First-principles data

PET-OMat-S (machine-learned potential) gives Na substituting for Cd (site 3 of 3) in CuCd6InO8 (P-42m) (1 in 12) a substitutional energy of -0.66 eV.